DFT results

Task: estimate the DD-PBE0 on HSE06 geometries result for the Va_O–La_Zr center in monoclinic ZrO2 [P2_1/c, no. 14] (charge -2, spin 1/2, on the O site with 3 Zr at a mean 2.09 Å, about C1 symmetry, nucleus: Zr with 6 O at 2.05 to 2.35 Å, 3.31 Å from the atom with the most spin) (remark: hardly checked against measurements for such a metal; the orbital term is left out, and may be large; the isotropic part lacks core polarization).
Answer: axial ⁹¹Zr hyperfine coupling b (A∥ = a + 2b) 2.99 MHz

Task: estimate the PBEsol on HSE06 geometries result for the Va_O–La_Hf center in ordered Hf0.5Zr0.5O2 [Pc, no. 7] (polar orthorhombic phase, Hf and Zr in alternate (001) planes, charge +2, spin 1/2, on the O site with 2 Hf and 1 Zr at a mean 2.11 Å, about C1 symmetry, nucleus: Zr with 7 O at 2.05 to 2.23 Å, 3.16 Å from the atom with the most spin) (remark: the defect's images may have set the spin's place; the isotropic part lacks core polarization).
Answer: axial ⁹¹Zr hyperfine coupling b (A∥ = a + 2b) -0.35 MHz